Calculated properties

With r²SCAN with HSE06's shift, we obtain for glassy TaZrLaOx (Ta:Zr:La = 43:35:22) (remark: a learned potential made the glass) a theoretical Tauc gap of 4.98 eV and a refractive index at 633 nm of 2.140.

With r²SCAN with HSE06's shift, we obtain for glassy AlSiTiOx (Al:Si:Ti = 66:21:13) (remark: a learned potential made the glass) a theoretical Tauc gap of 4.59 eV and a refractive index at 633 nm of 1.742.

Calculations on amorphous Bi25Hf6Zr5Te64 oxide with r²SCAN+rVV10 (remark: a learned potential made the glass) yield a material density of 6.322 g/cm3, an elastic modulus of 42.7 GPa, an average cation coordination number of 4.72, a mean bond length of 2.096 Å and a ΔEf of -1.46 eV atom⁻¹.

Calculations on glassy Si–Te–Se (38 at.% Si, 32 at.% Te and 30 at.% Se) with r²SCAN with HSE06's shift (remark: a learned potential made the glass) yield a refractive index at 1550 nm of 2.483.